Computed values

Formula; Symmetry; Method; Average distance from the Ca site to its 6 nearest neighbors [angstrom]
ordered Ca2PCl0.5Br0.5; P2/m; r2SCAN; 2.984
CaSn5Te6; C2/m; PBEsol; 3.152
Ca6SSe3Te2; C2/m; r2SCAN; 3.028